Computed values

Formula	Space group	System	Functional	Remark	Result	experimental value
Cu₂Ti₂GeO₈	C2/m	-	r2SCAN+U	-	ρ_calc 5.01 g cm⁻³; E_compound − E_competing phases 78 meV per atom	-
Pb₆ZrTe₈	Fm3̄m	-	r2SCAN+rVV10	-	atomic volume 35 Å³/atom	-
ZrSnO3	R-3	-	HSE06+D3	-	atomic volume 17 Å³/atom	-
Tm₂Mo₂O₇	I4₁/a	-	r2SCAN+U	4f moments left out	magnetic moment 0.4 μB/atom	-
V₂Mo₂O₁₁	P1	-	r2SCAN+U	-	computed bandgap 1.7 eV	-
CaTiVCo₂Sb₃	P3m1	temperature: 300	r²SCAN	-	lattice thermal conductivity κL in the c direction at room temperature from the phonon BTE with the r2SCAN functional 4.26 W/(m·K)	-
Rb₂HgZn₂GeTe₆	C2/c	-	r²SCAN	-	atomic volume 36 Å³/atom	-
MoBO3	P6322	-	r2SCAN+U	-	incompressibility 192 GPa	-
AuGe	Pmma	spin-unpolarized	r²SCAN	-	atomic volume 21 Å³/atom	-
Cu2In3Sn	Fmm2	-	r²SCAN	-	mean interband contribution to Im ε between 800 and 2500 nm 67.3; volume-normalized absorption cross-section of a small spherical particle in water, averaged over λ = 700–1350 nm 1.9 μm² per μm³; volume-normalized absorption cross-section of a small spherical particle in water, averaged over λ = 400–700 nm 6.8 μm² per μm³	-
Mg₁₄Ti₇O₁₂N₉	P3̄m1	-	r²SCAN	-	E_compound − E_competing phases 7 meV per atom; electronic DOS g(EF) 0.11 per eV per atom	-
NaCu₃O₄	Pm3̄n	-	r²SCAN	the magnetic order is undecided	max. atomic moment 0.27 Bohr magnetons; magnetisation μ0M 0.00 T; absolute value of the spin polarization at EF 0.00 %; energy gain of the FM state over the most stable alternative spin configuration -3 meV per magnetic atom	-
Ca₃N₂	Ia3̄	temperature: 300	Boltzmann equation in PET-MAD, on a structure that the potential relaxed and DFT didn't	-	MLIP-BTE ⟨κ_lat⟩ at room temperature 5.48 W/(m·K); highest principal lattice thermal conductivity at room temperature from the Peierls–Boltzmann equation with a machine-learned force field 5.48 W/(m·K); lattice thermal conductivity along the least conductive direction at room temperature (BTE, machine-learned potential) 5.48 W/(m·K); max/min LTC anisotropy at room temperature (MLIP-BTE) 1.00; orientation-averaged phonon thermal conductivity at room temperature excluding phonon-isotope scattering (BTE with MLIP force constants) 5.50 W/(m·K); MLIP-predicted mean relative line width of the phonon modes at room temperature from the Peierls-Boltzmann equation 2.39 %	-
Ba₂ZrTeO₆	Fm3̄m	-	r²SCAN	-	incompressibility 147 GPa	-
KGaGeAs₂	R3m	-	r2SCAN+rVV10	-	ΔEf -0.4 eV per atom	-
(0001) Re₃H surface	R3̄c	-	r²SCAN	-	surface energy σ 1.8 J/m2	-
Fe₃O₅	C2/c	-	r2SCAN+U	-	G-modulus 78 GPa; Young's modulus of elasticity 204 GPa	-
SbAs9Cl26	P1	-	rev-vdW-DF2	-	ΔEf -0.8 eV per atom	-
Sr₂HgAs₂	Cmc2₁	-	r2SCAN+rVV10	-	ρ_calc 6.15 g cm⁻³; E_compound − E_competing phases -34 meV per atom; cohesive energy (E_coh) 3.22 eV per atom	-
B2 TbAl	-	-	r2SCAN with the coupling to phonons	-	electronic heat capacity coefficient γel (r2SCAN functional) 1.79 mJ/(mol K²)	-
K₈CdZn₇As₈	P6̄m2	-	r2SCAN+rVV10	-	magnetic moment 0.0 μB/atom	-
Cd₂Sn₂GeTe₃SeS	P3m1	-	r2SCAN, on the structure from r2SCANh, of the electrons alone, at long wavelengths	-	r2SCAN refractive index 3.917; birefringence calculated with r²SCAN 0.660	-
half-Heusler TiNiSn	-	-	Boltzmann equation in r2SCAN	-	orientation-averaged phonon thermal conductivity at room temperature from r²SCAN Boltzmann transport calculations 17.69 W/(m·K); smallest eigenvalue of the κL tensor at room temperature (r2SCAN-BTE) 17.69 W/(m·K); κL anisotropy (max/min) at room temperature from the r²SCAN phonon BTE 1.00; r2SCAN Boltzmann-equation mean phonon linewidth relative to frequency at room temperature 0.60 %; fractional contribution of intermode tunnelling to κph at room temperature from the phonon Boltzmann equation in r2SCAN 0.00 %	thermal conductivity 9 W/(m K) (half-Heusler, polycrystal, 298 K, approximate, total)
La4As3	I-43d	-	isotropic Eliashberg theory in r2SCAN	-	superconducting critical temperature Tc (isotropic Migdal–Eliashberg, r2SCAN) 5.4 K	superconducting temperature 0.65 K (anti-Th3P4 type)